4H-silicon carbide, F at the C position, 4H polytype, charge +2, spin 1/2, on the quasi-cubic site of C, about Cs symmetry, nucleus: Si with 3 C at 1.82 to 1.85 Å and 1 F at 1.87 Å, 3.52 Å from the atom with the most spin by DD-PBE0 on HSE06 geometries (remark: this charge is never the stable one) → net spin on the atom (in its Voronoi cell) 0.038 electrons
Si (silicon), Zn-B pair (Zn_Si–B_Si), charge 0, spin 1/2, about Cs symmetry, nucleus: Si with 4 Si at 2.36 to 2.37 Å, 3.81 Å from the atom with the most spin, mean of 2 alike, the lower in isotropic coupling's size of 2 such by r2SCAN on HSE06 geometries (remark: the ground state is unsure; probably depends on the cell's size) → net spin on the atom (in its Voronoi cell) 0.018 electrons
alpha-quartz SiO2 in P3221, B on Si's site next to Mg on Si's site, charge 0, spin 1/2, about C1 symmetry, nucleus: Si with 4 O at 1.57 to 1.66 Å, 4.27 Å from the atom with the most spin by r2SCAN on HSE06 geometries → net spin on the atom (in its Voronoi cell) 0.000 electrons
InGaZnO₄ (IGZO) in P2/m, monoclinic, Re at the Ga position, Ga and Zn ordered in rows, charge +3, spin 1/2, about Cs symmetry, nucleus: In with 6 O at 2.11 to 2.36 Å, 3.72 Å from the atom with the most spin, mean of 2 alike by r2SCAN on HSE06 geometries → net spin on the atom (in its Voronoi cell) 0.002 electrons